| Crystal | Case | Method | Remark | Result |
|---|---|---|---|---|
| O-terminated TiN(111) (1 ML of O on the sites of the next N layer, with H on one third of the O atoms) | O atom (bonded to Ru, and to Ti of the surface; one of 2 alike) of intact adsorbed RuO4, surface coverage 1.08 nm⁻² | r²SCAN ΔSCF on r²SCAN+rVV10 geometries | not checked against measurements; an idealized termination; partly dissociated, with a bond stretched by over 18%; a bond of the surface opens | O 1s CLS vs. Ru-bonded O in gas-phase RuO4 (WF of the adsorbate-free surface added) -5.85 eV; initial-state part of BE(O 1s) + Φ(adsorbate-free surface) − BE(1s of Ru-bonded O in RuO4 gas) -3.19 eV; final-state effect on the O 1s core-electron binding energy shift from O bonded to Ru in gaseous RuO4, with energy scales aligned by adding the adsorbate-free surface's work function -2.66 eV |
| hydroxylated (-111) face of monoclinic-phase ZrO2 bearing 4.5 bridging OH groups per square nanometer | O atom (in C2F3O2; bonded to C, and to Zr of the surface) of reacted CF3COOH (split into C2F3O2 (on Zr) and H (on O)), surface coverage 0.75 nm⁻² | PBEsol ΔSCF on r²SCAN+rVV10 geometries | not checked against measurements; other products may be lower | O 1s core-electron binding energy shift (ΔCEBE) relative to O bound to C in an isolated CF3COOH molecule -2.39 eV |
| HfO2/SiO2 on Si(001) (model 2) | O atom (bonded to 2 Si at 1.61 to 1.64 Å with an angle of 178°; 2.5 Å into the amorphous SiO2 from the Si/SiO2 interface at the channel's upper face) in a stack | PBEsol ΔSCF on HSE06 geometries | atoms' shifts narrowly missed their lab check; one small model of the interface | ΔBE(O 1s) vs. the interior mean of the a-SiO2 on the channel's top surface -0.02 eV; O 1s initial-state shift with respect to the average binding energy in the interior of the amorphous SiO2 on top of the channel 0.01 eV; final-state shift ΔE_final(O 1s) from the mean line inside the a-SiO2 on the upper channel surface -0.03 eV |
| amorphous InGaZnO_x (In/Ga/Zn molar ratio 1/3/2) | O atom (of a hydroxyl; neighbours Ga at 1.91 Å (which has 4 O), Zn at 2.02 Å (4 O), In at 2.53 Å (5 O); H at 0.975 Å; 0.98 Å from the defect) at interstitial H (charge +1; as a hydroxyl; nearest metals Ga at 2.4 Å, Zn at 2.5 Å, Ga at 2.9 Å, In at 3.0 Å and In at 3.0 Å) | HSE06 ΔSCF on r²SCAN geometries | a learned potential made the glass; without the cell's charged background, about 0.2 eV higher per unit of positive charge | core-electron binding energy shift ΔCEBE of O 1s from the O mean in the defect-free film 1.92 eV |